## CsCl-type MgLi, (1 1 0) slab, film thickness 14.5 Å
DFT-PBEsol results
E_surf: 0.74 J m⁻²